First-principles data

RPBE//rev-vdW-DF2 predicts that the elementary step ScBr3* + AlI2* → AlBrI2* + ScBr2* on Al/Sc-terminated Al3Sc(111) (remark: this method puts whole depositions too far uphill) has a reaction energy (each species adsorbed separately) of 0.70 eV. PBEsol + a Boltzmann-Landauer line model predicts that a polycrystalline fcc Ag interconnect line with a 1 nm nonconducting liner (trench twice as deep as wide, 295 K, diffuse walls, grain length three times the conductor's width) (remark: not checked against measurements; some of the line model's inputs missed their lab checks; the grain boundaries' resistance may not be converged; the grain boundaries' resistance may depend on the cell) has a resistance per length (12 nm wide trench) of 348 Ω/μm. detailed balance with unit sticking on rev-vdW-DF2 predicts that Al(iPr-amd)(CH3)2 adsorbed on Cu(111) (iPr-amd: N,N'-diisopropylacetamidinate) (remark: this method missed its lab check on binding energies) has a log10 of the desorption rate constant in s⁻¹ (200 °C) of 8.9, a log10 of the desorption rate constant in s⁻¹ (300 °C) of 10.6 and a log10 of the desorption rate constant in s⁻¹ (400 °C) of 11.7. r2SCAN+rVV10//rev-vdW-DF2 predicts that the bond scission of adsorbed CH2CHCCH that gives CHCHCCH* and H* on ruthenium (10-15) (remark: not checked against measurements) has a reaction energy (each species adsorbed separately) of -0.30 eV.